According to r2SCAN, Lu1 Pt1 [Pnma, orthorhombic] has an ε_2 at 0.5 eV excluding the intraband (Drude) term of 37, an ε_2 at 0.75 eV excluding the intraband (Drude) term of 35, an ε_2 at 1 eV excluding the intraband (Drude) term of 41, an ε_2 at 1.25 eV excluding the intraband (Drude) term of 35, an ε_2 at 1.5 eV excluding the intraband (Drude) term of 20 and an ε_2 at 2 eV excluding the intraband (Drude) term of 14.

According to r2SCAN, Ga3 Pd4 Sb1 Sr2 [P-4m2, tetragonal] has an ε_2 at 3 eV excluding the intraband (Drude) term of 5.7 and an ε_2 at 5 eV excluding the intraband (Drude) term of 6.4.

According to r2SCAN, Zr6ZnAl [P4/mmm] has an ε_2 at 0.5 eV excluding the intraband (Drude) term of 71, an ε_2 at 0.75 eV excluding the intraband (Drude) term of 62, an ε_2 at 1 eV excluding the intraband (Drude) term of 53, an ε_2 at 1.25 eV excluding the intraband (Drude) term of 43, an ε_2 at 1.5 eV excluding the intraband (Drude) term of 34 and an ε_2 at 2 eV excluding the intraband (Drude) term of 23.

According to r2SCAN, Al4 La1 [I4/mmm, tetragonal] has an ε_2 at 0.5 eV excluding the intraband (Drude) term of 44, an ε_2 at 0.75 eV excluding the intraband (Drude) term of 51, an ε_2 at 1 eV excluding the intraband (Drude) term of 52, an ε_2 at 1.25 eV excluding the intraband (Drude) term of 37, an ε_2 at 1.5 eV excluding the intraband (Drude) term of 30 and an ε_2 at 2 eV excluding the intraband (Drude) term of 25.

According to r2SCAN+rVV10, Bi2 In3 [C2/c, monoclinic] has an ε_2 at 0.5 eV excluding the intraband (Drude) term of 92, an ε_2 at 0.75 eV excluding the intraband (Drude) term of 59, an ε_2 at 1 eV excluding the intraband (Drude) term of 52, an ε_2 at 1.25 eV excluding the intraband (Drude) term of 47, an ε_2 at 1.5 eV excluding the intraband (Drude) term of 42 and an ε_2 at 2 eV excluding the intraband (Drude) term of 31.

At the r2SCAN level, CaLa3Rh2Si6 [P6/mmm] shows an ε_2 at 0.5 eV excluding the intraband (Drude) term of 46, an ε_2 at 0.75 eV excluding the intraband (Drude) term of 21, an ε_2 at 1 eV excluding the intraband (Drude) term of 19, an ε_2 at 1.25 eV excluding the intraband (Drude) term of 18, an ε_2 at 1.5 eV excluding the intraband (Drude) term of 15 and an ε_2 at 2 eV excluding the intraband (Drude) term of 14.

According to r2SCAN, Au2 In1 Mg1 Sr1 [I-4m2, tetragonal] has an ε_2 at 3 eV excluding the intraband (Drude) term of 6.0 and an ε_2 at 5 eV excluding the intraband (Drude) term of 5.0.

At the r2SCAN level, Cu1 In1 Mg1 Rh1 [Pmmm, orthorhombic] shows an ε_2 at 0.5 eV excluding the intraband (Drude) term of 40, an ε_2 at 0.75 eV excluding the intraband (Drude) term of 32, an ε_2 at 1 eV excluding the intraband (Drude) term of 21, an ε_2 at 1.25 eV excluding the intraband (Drude) term of 12, an ε_2 at 1.5 eV excluding the intraband (Drude) term of 8.1 and an ε_2 at 2 eV excluding the intraband (Drude) term of 8.1.

At the r2SCAN level, Al5 Ni2 Zr4 [P2/m, monoclinic] shows an ε_2 at 0.5 eV excluding the intraband (Drude) term of 67, an ε_2 at 0.75 eV excluding the intraband (Drude) term of 50, an ε_2 at 1 eV excluding the intraband (Drude) term of 32, an ε_2 at 1.25 eV excluding the intraband (Drude) term of 28, an ε_2 at 1.5 eV excluding the intraband (Drude) term of 27 and an ε_2 at 2 eV excluding the intraband (Drude) term of 23.

At the r2SCAN level, Ga3 Y1 [R-3m, rhombohedral] shows an ε_2 at 3 eV excluding the intraband (Drude) term of 16 and an ε_2 at 5 eV excluding the intraband (Drude) term of 7.8.

At the r2SCAN level, Ga3 Ir1 Zr2 [Cm, monoclinic] shows an ε_2 at 0.5 eV excluding the intraband (Drude) term of 80, an ε_2 at 0.75 eV excluding the intraband (Drude) term of 47, an ε_2 at 1 eV excluding the intraband (Drude) term of 33, an ε_2 at 1.25 eV excluding the intraband (Drude) term of 28, an ε_2 at 1.5 eV excluding the intraband (Drude) term of 23 and an ε_2 at 2 eV excluding the intraband (Drude) term of 20.

At the r2SCAN level, Ag1 Al1 Ca1 Ga2 [I-4m2, tetragonal] shows an ε_2 at 3 eV excluding the intraband (Drude) term of 15 and an ε_2 at 5 eV excluding the intraband (Drude) term of 5.8.